DFT results

(100) LiF surface, ligand transfer F* + Hacac → acac* + HF, which hands acac to a top Li atom (originally bonded to 5 F), cell area 1.18 nm² | r2SCAN+rVV10 (remark: the saddle may be that of another motion) | oxygen-lithium distance in the transition-state geometry, for the bond that forms 1.95 Å | hydrogen-fluorine distance in the transition-state geometry, for the bond that forms 0.96 Å | hydrogen-oxygen distance in the transition-state geometry, for the bond that breaks 2.33 Å | lower bound on the imaginary frequency of the transition state 517 1/cm